DFT results

r²SCAN+rVV10 predicts that a perovskite cell of 8 BaTiO3 units with co-substitution of 2 Ba by Nd and 2 Ti by Al (one quasi-random cell, stress-free, space group Cm) (remark: not checked against measurements) has an average Nd bond length of 2.654 angstrom, a minimum bond length around Nd of 2.455 angstrom, an effective number of neighbours coordinating neodymium of 10.8, a maximum deviation of neodymium from its ideal crystallographic position of 0.23 angstrom, an average Ba bond length of 2.807 angstrom and a minimum bond length around Ba of 2.742 angstrom.